Simulation summary

tetragonal Fr2NbSCl5 (I4mm) / r2SCAN+rVV10 shifted to the HSE06 gap / n(E ⊥ c) at 589 nm 1.96 / refractive index at 589 nm for light polarized along c 2.19
orthorhombic GdFeB4 (Pbam) / DFT (r2SCAN) / mean Gd Bader volume 14.0 Å^3 / mean Fe Bader volume 9.9 Å^3 / mean B Bader volume 8.7 Å^3
trigonal LiTlNbCl6 (P-31c) / r2SCAN+rVV10 / ab-plane effective electron mass 2.5 m_0 / c-axis electron effective mass 1.2 m_0
NbCu (Cmcm) / DFT (r2SCAN) / distance between nearest copper atoms 2.52 Å / distance between nearest niobium atoms 2.60 Å
orthorhombic Nb12Bi3Sb (Pmmm) / DFT (r2SCAN) / absorption cross section per particle volume (C_abs/V) for a small sphere immersed in water, 400 to 700 nm 9.8 μm²/μm³ / absorption cross section per particle volume (C_abs/V) for a small sphere immersed in water, 700 to 1350 nm 3.6 μm²/μm³
monoclinic Cs2Ac2PaS6 (C2/m) / r2SCAN+rVV10 / electron density-of-states effective mass 2.2 m_0 / effective conduction band density of states (300 K) 8.3e+19 cm⁻³ / splitting between the lowest CB and the next like-spin CB 0.00 eV / energy distance to the bottom of the conduction band of opposite spin 0.08 eV / valence-band density-of-states effective mass 11 m_0 / N_V (300 K) 9.5e+20 cm⁻³
C4O8N8Cl4 (P21/c) / r2SCAN+rVV10 / splitting of the top two valence bands 0.00 eV
orthorhombic LaAu2In4 (Pnma) / DFT (r2SCAN) / PDOS(E_F) of lanthanum 5d orbitals per eV per atom of La 0.53 / PDOS(E_F) of lanthanum 4f orbitals per eV per atom of La 0.10 / PDOS(E_F) of gold 5d orbitals per eV per atom of Au 0.061 / PDOS(E_F) of indium 5s orbitals per eV per atom of In 0.065 / PDOS(E_F) of indium 5p orbitals per eV per atom of In 0.23
monoclinic C11H11N3O6S (Cc) / r2SCAN+rVV10 shifted to the HSE06 gap / refractive index n (λ → ∞) 1.77 / ε_inf 3.15 / index of refraction at 589 nm 1.84 / long-wavelength birefringence 0.172 / birefringence Δn at 589 nm 0.216 / Abbe value 12
orthorhombic La3PSe6 (Cmc21) / r2SCAN+rVV10 / average QTAIM charge of La 1.86 e / average QTAIM charge of P 0.43 e / average QTAIM charge of Se -1.00 e
TaCoP2 (Pnma) / DFT (r2SCAN) / absorptive part ε_2 of the interband dielectric function averaged from 800 to 2500 nm 28
orthorhombic Mn3PdAl4 (Pmmm) / DFT (r2SCAN) / calculated VBM–CBM gap 0.0 eV
wolframite-type FeVO4 / r2SCAN+U / m_e* (4° from c*) 2.0 m_0 / m_e*[010] 5.9 m_0 / electron effective mass in a direction tilted 4 degrees from the a axis 12 m_0
tetragonal Ti3Ga (I4/mmm) / DFT (r2SCAN) / absorption cross section per particle volume (C_abs/V) for a small sphere immersed in water, 400 to 700 nm 13 μm²/μm³ / absorption cross section per particle volume (C_abs/V) for a small sphere immersed in water, 700 to 1350 nm 4.4 μm²/μm³
C5H10F2N2 (C2/c) / r2SCAN+rVV10 / average QTAIM charge of C 0.64 e / average QTAIM charge of H 0.04 e / average QTAIM charge of N -1.13 e / average QTAIM charge of F -0.68 e
orthorhombic LaNi3B (Imma) / DFT (r2SCAN) / colour parameter L* 81 / CIELAB a* 0.00 / CIE 1976 b* coordinate 8 / CIELAB chroma C* 8
cubic MgHfIrPd (F-43m) / DFT (r2SCAN) / formation energy per atom -0.8 eV per atom
orthorhombic ScNiRuZn (Pmmm) / DFT (r2SCAN) / mean Sc Bader volume 9.5 Å^3 / mean Ni Bader volume 14.7 Å^3 / mean Ru Bader volume 18.9 Å^3 / mean Zn Bader volume 12.9 Å^3
hexagonal Sc2Mn12Si7 (P-6) / DFT (r2SCAN) (remark: metallic, and in good metals electrons carry most of the heat) / B/G ratio 1.30 / speed of longitudinal sound waves 5.78 km/s / shear wave velocity 3.56 km/s / average elastic wave velocity v_m 3.93 km/s / Debye temperature 485 K / glass limit of κ_lat 1.2 W/(m K)
orthorhombic Zr6CI14 (Cmce) / r2SCAN+rVV10 / distance to the convex hull 0.0 meV/atom / E_coh 4.19 eV per atom / ρ 5.33 g/cm³ / heat of formation with spin-orbit effects included -1.131 eV per atom
tetragonal LuNi2B2C (I4/mmm) / DFT (r2SCAN) / elastic shear modulus 83.9 GPa / modulus of elasticity in tension 221 GPa / lateral contraction ratio ν 0.32 / ρ 8.67 g/cm³ / inverse volume compressibility 204 GPa / Ranganathan–Ostoja-Starzewski anisotropy index 0.70
monoclinic LaCuGe3 (P2/m) / DFT (r2SCAN) / imaginary dielectric function ε_2 (interband only) at 0.5 eV 60 / imaginary dielectric function ε_2 (interband only) at 0.75 eV 50 / imaginary dielectric function ε_2 (interband only) at 1 eV 36 / imaginary dielectric function ε_2 (interband only) at 1.25 eV 34 / imaginary dielectric function ε_2 (interband only) at 1.5 eV 30 / imaginary dielectric function ε_2 (interband only) at 2 eV 21
trigonal KCr2Cl6 (P-31m) / r2SCAN+U+rVV10 / m_h (∥ ab) 18 m_0 / hole eff. mass (c direction) 15 m_0
rhombohedral Li8HgAl2 (R-3m) / DFT (r2SCAN) / mean Li Bader volume 4.0 Å^3 / mean Hg Bader volume 55.9 Å^3 / mean Al Bader volume 49.5 Å^3
tetragonal Ba8Sb5Cl (I-4) / r2SCAN+rVV10 shifted to the HSE06 gap / calculated absorption threshold measured from the band-gap energy 0.09 eV / photon energy at which the direct absorption coefficient reaches 10 μm⁻¹ 1.99 eV / direct absorption coefficient at 589 nm 26 per μm / ideal solar cell efficiency for a 0.5 μm thick absorber with direct absorption only 30.0 %
orthorhombic In2Ga3As3S3 (Pmm2) / r2SCAN + SOC / E_g (r2SCAN+SOC) 1.28 eV
trigonal MnSb2O6 (P321) / r2SCAN+U / distance to the convex hull 0.0 meV/atom / ρ 6.13 g/cm³ / heat of formation with spin-orbit effects included -1.782 eV per atom
ScHfZrCu (P4mm) / DFT (r2SCAN) / elastic stiffness C11 162 GPa / elastic stiffness C12 43.5 GPa / elastic stiffness C13 66.8 GPa / elastic stiffness C33 125 GPa / elastic stiffness C44 53.7 GPa / elastic stiffness C66 35.3 GPa
BaPdF4 (Fddd) / r2SCAN shifted to the HSE06 gap / refractive index n (λ → ∞) 1.61 / ε_inf 2.60 / index of refraction at 589 nm 1.64 / long-wavelength birefringence 0.104 / birefringence Δn at 589 nm 0.108 / Abbe value 31
Ca3Pd2Sb3 (Cmcm) / DFT (r2SCAN) / Pd–Sb nearest-neighbor distance 2.66 Å / Ca–Sb nearest-neighbor distance 3.23 Å
tetragonal CaTi2Ir2 (I4/mmm) / DFT (r2SCAN) / formation energy per atom -0.8 eV per atom
trigonal RaPb2Br6 (P-31m) / r2SCAN shifted to the HSE06 gap + SOC / photon energy at which the direct absorption coefficient reaches 1 μm⁻¹ 3.56 eV / calculated absorption threshold measured from the band-gap energy 0.18 eV / photon energy at which the direct absorption coefficient reaches 10 μm⁻¹ 3.84 eV / direct absorption coefficient at 589 nm 0.00 per μm / ideal solar cell efficiency for a 0.5 μm thick absorber with direct absorption only 1.1 %